Calculated properties

1. trigonal Zn3SeTe2 (P3m1), neutral tellurium on the selenium site (site 2 of 2), 36-atom cell, from the pure elements: GGA-PBEsol formation energy 0.4 eV
2. ZrHfP2Cl2, atomically thin sheet: GGA-PBE electron affinity (EA) 4.6 eV
3. rhombohedral Ti2N2ClBr (R3m), atomically thin sheet, 1 layer: DFT-LDA calculated energy gap 0.8 eV
4. HfTiO4 (P21/m), (010) surface, 5.5 Å film: HSE calculated energy gap 5.3 eV; vs observed: HfTiO4 (orthorhombic, Pbcn): optical gap 3.42 eV (film, as deposited, indirect allowed transition, XPS Hf:Ti 0.48:0.52, optical absorption)
5. monoclinic ScLuSi2O7 (C2), neutral oxygen-site vacancy (site 3 of 4), 33-atom cell: HSEsol calculated widest band gap in the vicinity of the Fermi level 5.413 eV, calculated E_gap (HOMO-LUMO) 5.413 eV
6. orthorhombic Nb2SbO7F (Amm2): DFT-LDA calculated energy gap 0.6 eV
7. (010)-oriented monoclinic AlY3O6 surface (Cm), 5.2 Å film: GGA-PBEsol ionization energy 4.7 eV
8. orthorhombic Sn2GeSiO8 (Cmmm), neutral hydrogen at an interstitial site, 24-atom cell, from the pure elements: MACE-MPA-0 (machine-learned potential) formation energy 0.1 eV
9. (001)-oriented monoclinic TiGeSi surface (C2/c), 8.6 Å film: GGA-PBEsol density of states within about 0.2 eV of the Fermi energy 0.858 states/eV per atom
10. tetragonal ordered Cd0.5Zn0.5Se (P-4m2), neutral cadmium-site vacancy, 32-atom cell, from the pure elements: DFT-LDA (remark: doubtful: it includes the strain energy of another functional's geometry) formation energy 3.2 eV
11. triclinic Ge2CSi7 (P1), aluminum atom occupying a germanium lattice site (site 2 of 2), 1 in 8: r2SCAN+SOC (remark: doubtful: it includes the strain energy of another functional's geometry) energy of substitution 0.8 eV
12. (001)-oriented cubic Ta surface (Im-3m), 11.5 Å film: EAM (force field) surface energy γ 2.0 J/m2; vs observed: Ta (Im-3m): mean surface energy 2.5 J/m² (solid at melting point)